DFT results

Within rVV10, Cl2Mn in P21, monoclinic (fixed CrCl2 cell) is found to have a magnetic moment per atom of 0.00 μB/atom.